DFT results

formula  system  method  remark  result
CF2 adsorbed on α-cristobalite SiO2(101) with 4.9 F per nm²  coverage 0.61 per nm², intact  rev-vdW-DF2//r2SCAN+rVV10  not checked against measurements; at best metastable, as a reacted form is lower in r2SCAN+rVV10  adsorption energy, negative when adsorption is favourable -0.19 eV
H₂O(ads) on a-HfO₂, OH site density 6.7 /nm²  coverage 0.84 per nm², intact  r2SCAN+rVV10  not checked against measurements; one small patch, and a learned potential made the glass  adsorption energy, negative when adsorption is favourable -0.96 eV
MoCl₅ adsorption on Si(100)-2×1 with a single H on each atom of every dimer  coverage 0.85 per nm², intact  rev-vdW-DF2//r2SCAN+rVV10  not checked against measurements; the gap nearly closes, so it's sensitive to the cell and method  adsorption energy, negative when adsorption is favourable -0.72 eV
Ti(NMe2)4 adsorbed on Si0.5Ge0.5(100)-(2×1), with one Cl on each dimer atom  coverage 0.82 per nm², intact  HSE06-D3//r2SCAN+rVV10  not checked against measurements; the gap nearly closes, so it's sensitive to the cell and method; one random arrangement of the alloy; at best metastable, as a reacted form is lower in r2SCAN+rVV10  adsorption energy, negative when adsorption is favourable -0.64 eV
AlCl/Ru(0001)  -  r2SCAN+rVV10//rev-vdW-DF2  the same calculation in rev-vdW-DF2 missed its lab check  surface binding energy of the adsorbate, Eb (negative if bound) -3.57 eV; formation energy with Al(s), HCl(g) and H₂(g) as reference states -2.80 eV
C2H6 adsorbed on β-Si3N4(0001) with 6.0 F and 6.0 NH per nm²  coverage 0.67 per nm², intact  rev-vdW-DF2//r2SCAN+rVV10  not checked against measurements  adsorption energy, negative when adsorption is favourable -0.22 eV
hexafluoroacetylacetone (enol) adsorbed on Ge(100)-(2×1), with one H on each dimer atom  coverage 0.78 per nm², intact  ωB97M-V//r2SCAN+rVV10  not checked against measurements  adsorption energy, negative when adsorption is favourable -0.50 eV
SiO adsorbed on the Si-terminated NbSi₂(101̄2) surface  -  r2SCAN+rVV10//rev-vdW-DF2  the same calculation in rev-vdW-DF2 missed its lab check  surface binding energy of the adsorbate, Eb (negative if bound) -3.02 eV; formation energy E_f with respect to gaseous H₂O, SiH₄ and H₂ -1.27 eV
cyclo[C(CCH)CHCHCHCHCH] adsorbed on Mo(110) precovered with 10.7 O per nm²  1.12 nm² cell  rev-vdW-DF2  this method missed its lab check on clean surfaces; the layer rearranges into a higher form than its reference, and a lower one may exist; the layer has a lower arrangement that the search missed  surface binding energy of the adsorbate, Eb (negative if bound) -3.67 eV; adsorption energy penalty vs. the clean surface (positive = weaker binding) 1.92 eV
atomic O adsorbed on chlorinated α-Al2O3(0001), with 5.1 terminal Cl and 5.1 bridging OH per nm²  coverage 0.73 per nm²  RPBE-D3//r2SCAN+rVV10  not checked against measurements; at best metastable, as a reacted form is lower in r2SCAN+rVV10; a bond of the surface opens  adsorption energy, negative when adsorption is favourable -1.69 eV; Ead referenced to 0.5 O₂ 1.21 eV